## V_Ge near the SiO$_{2}$/Ge(001) interface, 7.7 Å on the Ge side of interface 1, site bonded to 4 Ge atoms
HSE06 results
remark: one site in one model; one charge is only metastable; not converged with the cell's size; this method missed its lab check
vertical level above valence band of Ge (charge +1 to 0): -0.21 eV
relaxation energy after the vertical transition (charge +1 to 0): 0.11 eV
mass-weighted displacement ΔQ between the charge states (+1/0): 4.4 amu^½ Å

## H interstitial near the Al$_{2}$O$_{3}$–Ge(001) interface, 0.7 Å into the amorphous Al2O3 from interface 1, the upper (001) face of Ge against Al2O3, bonded to 1 O at charge +1, bonded to 1 O at charge -1
HSE06 results
remark: one site in one model; one charge is only metastable; includes a wider rearrangement of the stack; the H stays a proton, with its electrons on the stack's own atoms; its depth differs with its charge; this method missed its lab check; includes rebonding
vertical level above valence band of Ge (charge 0 to -1): 0.45 eV
relaxation energy after the vertical transition (charge 0 to -1): 1.54 eV
mass-weighted displacement ΔQ between the charge states (0/-1): 20.7 amu^½ Å

## V_Ge close to the interface between pseudomorphic Ge and Si(001), 3.6 Å on the Ge side of interface 1, site bonded to 4 Ge atoms
HSE06 results
remark: one site in one model; this method missed its lab check
vertical level above valence band of Ge (charge 0 to -1): 0.18 eV
relaxation energy after the vertical transition (charge 0 to -1): 0.11 eV
vertical level above valence band of Ge (charge -1 to 0): -0.04 eV
relaxation energy after the vertical transition (charge -1 to 0): 0.11 eV
mass-weighted displacement ΔQ between the charge states (0/-1): 3.1 amu^½ Å